Computed values

[r2SCAN meta-GGA] Mg6CrNiO8 (P4/mmm, No. 123): unit-cell parameter a = 4.236 Å, c lattice constant = 8.369 Å
[r2SCAN meta-GGA] Ti4WIn3 (P4/mmm, No. 123): unit-cell parameter a = 3.216 Å, c lattice constant = 14.17 Å